Formula  Space group  Method  Remark  Formation energy from the elements [eV per atom]
CaZn₂Sb₂  Amm2  DFT (LDA)  doubtful: it includes the strain energy of another functional's geometry  -0.39
Zn₂SeTe  I4̄2d  PET-MAD-S 1.6+D3(BJ) (machine-learned potential)  -  -0.70
Sc₂Co₃Au₄  Fmmm  BEEF-vdW  doubtful: it includes the strain energy of another functional's geometry  -0.35
Cs₂Li₂SeS  P1̄  DFT-r2SCAN  -  -1.22
Gd3YSc4O12  Pm  SevenNet-l3i5+D3(BJ) (machine-learned potential)  -  -3.62
MnCo₄Ru  Amm2  DFT-r2SCAN  doubtful: it includes the strain energy of another functional's geometry  0.27
SrPtCuGa₂  P4/nmm  rSCAN  doubtful: it includes the strain energy of another functional's geometry  -0.64
V₂Sn₂SSe₇  Cm  HSE06+D3(BJ)  doubtful: the cell isn't fully relaxed  -0.61
TaNbW₄Mo₁₀  P4/mmm  DFT (LDA)  doubtful: it includes the strain energy of another functional's geometry  -0.06
Hf3IrAl3Si2  P-62m  DFT-r2SCAN  -  -0.76
La₂Zr₂GeO₉  C2/m  DFT-HSE06  -  -3.19
WRh3  Pmmn  rev-vdW-DF2  doubtful: it includes the strain energy of another functional's geometry  -0.26
Ag₅Cu₄  R3  vdW-DF-C09  doubtful: it includes the strain energy of another functional's geometry  0.12
thiospinel NiRh₂S₄  -  OFR2  doubtful: it includes the strain energy of another functional's geometry  -0.60
Hf₆AgSb₂  P6̄2m  DFT-HSE06  doubtful: it includes the strain energy of another functional's geometry  -0.36
Co₅GaAl₄  P4/mmm  DFT-HSE06  doubtful: it includes the strain energy of another functional's geometry  -0.38
Zr10Ga3Bi3  P-62m  DFT (LDA)  doubtful: it includes the strain energy of another functional's geometry  -0.51
K₂MgZrSeS₃  Pm  DFT-r2SCAN  -  -1.68
MoPtNi₂  I4/mmm  PET-OMat-S (machine-learned potential)  -  -0.14
CeNi₂Si₂  I4/mmm  DFT-HSE06  doubtful: it includes the strain energy of another functional's geometry  -0.87
Cs₂Mg₂KTlTe₄  Cm  DFT-PBEsol  -  -0.86
TaV2Co5  I4/mmm  BEEF-vdW  doubtful: it includes the strain energy of another functional's geometry  -0.12
Sc₆Sn₂O  P3̄m1  r²SCAN+D3(BJ)-ATM  -  -1.19
YSeF  P6₃/mmc  rev-vdW-DF2  doubtful: it includes the strain energy of another functional's geometry  -2.95